Calculated properties

crystal & symmetry & system & theory & ΔE$_{f}$ [eV] \\
\hline
Ag$_{15}$In$_{4}$Sb & P4/mmm, #123 & neutral In vacancy (site 2 of 2), pure-element reservoirs, 40-atom supercell & r2SCAN meta-GGA & 0.84 \\
Cs$_{2}$GeBr$_{6}$ & Fm$\bar{3}$m, #225 & neutral Ge vacancy, pure-element reservoirs, 36-atom supercell & r2SCAN+rVV10 & 5.49 \\